Simulation summary

MnZrO4 [P2/c, #13] / r2SCAN+U shifted to the HSE06 gap / threshold energy for direct absorption of 1 per micrometer: 3.44 eV / calculated E_onset − E_g: 0.33 eV / threshold energy for direct absorption of 10 per micrometer: 3.76 eV / α_direct at λ = 589 nm: 0.00 per μm / limiting efficiency of a 0.5-micrometre-thick solar cell based on the direct absorption spectrum: 1.5 %
Ba3Lu2O5Se [P4/mmm, #123] / r2SCAN shifted to the HSE06 gap / threshold energy for direct absorption of 1 per micrometer: 4.23 eV / calculated E_onset − E_g: 0.57 eV / threshold energy for direct absorption of 10 per micrometer: 4.92 eV / α_direct at λ = 589 nm: 0.00 per μm / limiting efficiency of a 0.5-micrometre-thick solar cell based on the direct absorption spectrum: 0.0 %